{"compound": "molybdenum mononitride", "space_group": "P63/mmc", "system": "(0001) plane strained biaxially by +2%, remaining dimensions unchanged", "method": "MACE-MPA-0 (machine-learned potential)", "lowest optical phonon at the zone centre (negative if imaginary) [cm⁻¹]": 92.55}
{"compound": "GdN", "space_group": "Fm-3m", "system": "-0.5% biaxial strain in the (110) plane", "method": "PET-OMat-S (machine-learned potential)", "lowest optical phonon at the zone centre (negative if imaginary) [cm⁻¹]": 66.10}
{"compound": "zinc silicon nitride", "space_group": "R3m", "method": "DFT (PBE)", "lowest optical phonon at the zone centre (negative if imaginary) [cm⁻¹]": 165.1}
{"compound": "Cr2WN3", "space_group": "P-6m2", "method": "PET-OMat-S (machine-learned potential)", "lowest optical phonon at the zone centre (negative if imaginary) [cm⁻¹]": 102.9}
{"compound": "HfTi2SrO6", "space_group": "R32", "method": "MACE-MPA-0 (machine-learned potential)", "lowest optical phonon at the zone centre (negative if imaginary) [cm⁻¹]": -186.0}
{"compound": "In2AlP3", "space_group": "P3m1", "method": "DFT (PBEsol)", "lowest optical phonon at the zone centre (negative if imaginary) [cm⁻¹]": 47.53}
{"compound": "VZn3", "space_group": "Pm-3m", "system": "-3% biaxial strain in the (001) plane", "method": "WC", "lowest optical phonon at the zone centre (negative if imaginary) [cm⁻¹]": 187.5}
{"compound": "perite BiPbO2Cl", "system": "biaxially strained by -3% in the (100) plane", "method": "DFT (PBEsol)", "lowest optical phonon at the zone centre (negative if imaginary) [cm⁻¹]": 71.26, "mean electronic relative permittivity": 6.221, "long-wavelength refractive index (mean over directions)": 2.494}
{"compound": "HgMoTa2", "space_group": "Fm-3m", "method": "PET-OMAD-S (machine-learned potential)", "lowest optical phonon at the zone centre (negative if imaginary) [cm⁻¹]": 103.8}
{"compound": "HfWO4", "space_group": "P4/mmm", "method": "DFT (PBE)", "lowest optical phonon at the zone centre (negative if imaginary) [cm⁻¹]": 49.61}
{"compound": "BiCu3PAs2", "space_group": "P-6m2", "method": "PET-MAD-S 1.6 (machine-learned potential)", "lowest optical phonon at the zone centre (negative if imaginary) [cm⁻¹]": -120.6}
{"compound": "SnIn3", "space_group": "Cmmm", "system": "(010) plane strained biaxially by +1.5%, remaining dimensions unchanged", "method": "PET-OMAD-S (machine-learned potential)", "remark": "doubtful: it relaxed to a cell whose proportions differ from the given one's by over 8%", "lowest optical phonon at the zone centre (negative if imaginary) [cm⁻¹]": 29.45}
{"compound": "Al2NiLi", "space_group": "Fm-3m", "system": "external pressure of 8 GPa", "method": "MACE-MPA-0 (machine-learned potential)", "lowest optical phonon at the zone centre (negative if imaginary) [cm⁻¹]": 240.1}
{"compound": "AlGa2As3", "space_group": "I-4m2", "method": "DFT (PBE)", "lowest optical phonon at the zone centre (negative if imaginary) [cm⁻¹]": 71.97}
{"compound": "ordered GaSb0.75P0.25", "space_group": "P-43m", "system": "lattice parameters set to In4Sb3P values", "method": "MACE-MPA-0 (machine-learned potential)", "lowest optical phonon at the zone centre (negative if imaginary) [cm⁻¹]": 72.44}
{"compound": "BN", "system": "sheet", "method": "PBEsol+D3(BJ)", "lowest optical phonon at the zone centre (negative if imaginary) [cm⁻¹]": 799.2}
{"compound": "cubic Laves phase Au2Na", "system": "biaxially strained by -1.5% in the (001) plane", "method": "PET-MAD-S 1.6 (machine-learned potential)", "lowest optical phonon at the zone centre (negative if imaginary) [cm⁻¹]": 62.94}
{"compound": "GaRhNb2", "space_group": "Pmmm", "method": "PET-OMat-S (machine-learned potential)", "lowest optical phonon at the zone centre (negative if imaginary) [cm⁻¹]": 94.53}
{"compound": "Ge3Si", "space_group": "P63mc", "system": "+3% shear strain between [0001] and [1-100]", "method": "Tersoff (force field)", "lowest optical phonon at the zone centre (negative if imaginary) [cm⁻¹]": 72.76}
{"compound": "Zn2SeS", "space_group": "P-4m2", "system": "+2% biaxial strain in the (001) plane", "method": "SCAN", "remark": "doubtful", "lowest optical phonon at the zone centre (negative if imaginary) [cm⁻¹]": -91.95}
{"compound": "NiRb2Te2", "space_group": "Immm", "system": "-2% strain applied along the [010] axis", "method": "MACE-MPA-0 (machine-learned potential)", "lowest optical phonon at the zone centre (negative if imaginary) [cm⁻¹]": 45.55}
{"compound": "Hg3BeS3Te", "space_group": "Pmm2", "method": "MACE-MPA-0 (machine-learned potential)", "lowest optical phonon at the zone centre (negative if imaginary) [cm⁻¹]": -330.6}
{"compound": "Al3Sb2Bi", "space_group": "I-4m2", "method": "optB88-vdW", "lowest optical phonon at the zone centre (negative if imaginary) [cm⁻¹]": 47.95}
{"compound": "matlockite (PbFCl)", "system": "biaxially strained by -3% in the (001) plane", "method": "DFT (PBE)", "lowest optical phonon at the zone centre (negative if imaginary) [cm⁻¹]": 42.46, "mean electronic relative permittivity": 4.512, "long-wavelength refractive index (mean over directions)": 2.124, "birefringence (extraordinary less ordinary index)": -0.193, "measured": "unstrained PbFCl (P4/nmm): refractive index = 2.15 (single crystal, at 420 nm)"}